formula	space group	method	ratio of the two largest principal plasma energies (smaller/larger)	solar-weighted absorptance of a planar surface [%]	visible light transmission (VLT) at 10 nm film thickness [%]	localised surface plasmon Q factor (−ε_1/ε_2) for 532 nm light	reflectance R at λ = 532 nm [%]	difference in %R between polarizations (λ = 532 nm) [points]
Pd3Zn5	P4/mmm	r2SCAN	1	26	31	0.87	67	3